Calculated properties

ilmenite CdTiO3 [R-3] by Kwant, on bands from HSE06 with spin-orbit coupling (remark: or less, for an indirect gap, without phonons) → tunnelling current at a reverse bias of 0.3 V -6 log₁₀ of A/cm²
K2NiP2 (potassium nickel phosphide) [Cmcm], plane: (0 0 1), donors: 5, acceptors: 5, bias: 0.3, permittivity: 3.2 by Kwant, on bands from HSE06 with spin-orbit coupling (remark: with a chosen permittivity of 3.2) → tunnelling current at a reverse bias of 0.3 V 0.94 log₁₀ of A/cm²
In6PtGe2O9 [Fm-3m], donors: 40, acceptors: 10, bias: 0.3, permittivity: 13.4 by Kwant, on bands from HSE06 with spin-orbit coupling (remark: with a chosen permittivity of 13.4) → tunnelling current at a reverse bias of 0.3 V -0.5 log₁₀ of A/cm², tunnelling resistance at zero bias 4 log₁₀ of Ω cm², peak forward tunnelling current -6 log₁₀ of A/cm²
Mg2SeS [P-4m2], donors: 5, acceptors: 5, bias: 0.3, share: 32 by Kwant, on bands from HSE06's form (at 32% exact exchange) with spin-orbit coupling → tunnelling current at a reverse bias of 0.3 V -5.05 log₁₀ of A/cm²
BaSe3 (barium triselenide) [P-421m] by Kwant, on bands from HSE06 with spin-orbit coupling → tunnelling current at a reverse bias of 0.3 V 0.0 log₁₀ of A/cm²
MgZnS2 [P-4m2], donors: 5, acceptors: 5, bias: 0.3, share: 32 by Kwant, on bands from HSE06's form (at 32% exact exchange) with spin-orbit coupling → tunnelling current at a reverse bias of 0.3 V -5.45 log₁₀ of A/cm²